First-principles data

We ran HSEsol on the (010) Ti4Ni2P3 surface (space group No. 38) (5.4 Å thick layer) and found that its calculated band gap is 0.00 eV.
We ran LDA on the (010) Pb3S2Te surface (space group No. 15) (6.5 Å thick layer) and found that its work function is 4.68 eV.
We ran LDA on the (11-20) Hf2ZnC surface (space group No. 166) (6.5 Å thick layer) (remark: doubtful: it includes the strain energy of another functional's geometry) and found that its surface energy is 2.79 J/m2.
We ran HSE06 on a neutral Zn-on-Si antisite defect (Zn_{Si}) (8-fold site) in Sc2Pt4ZnSi3 (space group No. 115) (30-atom supercell) and found that its density of states within about 0.4 eV of the Fermi level is 0.444 states/eV per atom.
When Co5IrCu2Al6 (space group Pm) is calculated with r2SCAN (remark: doubtful), the volume is 12.8 Å³/atom.
When Tl2ZnSnSe4 (space group No. 121) is calculated with HSE06, the calculated widest gap near the Fermi level is 1.109 eV and the calculated gap between filled and empty levels is 1.109 eV.
We ran PBEsol on the (100) surface of SrCoSi (space group P4/nmm) (7.7 Å film) and found that its work function is 3.07 eV.
When the (110) surface plane of LuPo (lutetium polonide) (space group No. 225) (6.5 Å thick layer) is calculated with HSE06 (remark: doubtful: it includes the strain energy of another functional's geometry), the surface energy is 0.51 J/m2.
We ran PBEsol on Ca3Ni7Zn2 (space group No. 12) and found that its density of states within about 0.4 eV of the Fermi level is 0.761 states/eV per atom.
We ran r2SCAN on a Ge dopant on an As site (Ge_{As}) (site 1 of 3) in In2Ga3As3Sb2 (space group No. 8) (1 out of 9) and found that its lattice constant a is 14.15 Å, its lattice constant b is 4.207 Å, its lattice constant c is 10.47 Å, its mean distance from the doped site to its 4 nearest neighbours is 2.486 Å and its change in volume per atom is -0.390 %.
We ran HISS on the (110) surface of Ta5W4 (space group I4/mmm) (13.7 Å film) and found that its calculated band gap is 0.00 eV.
We ran HSE06 on F substituting for O (2-fold site) in Rb3NaRu2O8 (space group P-3m1) (1 in 24) and found that its net spin moment of the cell is 11 μB and its largest spin moment on one atom is 0.938 μB.